Computed values

Task: estimate the DFT (r2SCAN) result for IrPTe in Pbca (at 600 K).
Answer: cubic-to-harmonic force ratio in percent at classical thermal displacements 15, percentage of the inverse lifetime of heat-carrying phonons due to four-phonon collisions 10 and percentage of lattice thermal conductivity from wave-like tunnelling 1

Q: What does r2SCAN+rVV10 give for HfTe3 in P21/m (at 300 K)?
A: The cubic-to-harmonic force ratio in percent at classical thermal displacements is 19, the percentage of the inverse lifetime of heat-carrying phonons due to four-phonon collisions is 5 and the percentage of lattice thermal conductivity from wave-like tunnelling is 2.